Computed values

We ran r2SCAN meta-GGA on Si on Zn's site in zinc-blende ZnS (F-43m) and found that its Bader charge of the Si atom (defect charge +2) is 2.67 e and its Bader charge of the Si atom (defect charge 0) is 1.25 e.
When Si at the O position in rhombohedral barium titanium oxide is calculated with r2SCAN meta-GGA (remark: this charge state isn't settled), the Bader charge of the Si atom (defect charge -2) is -0.82 e.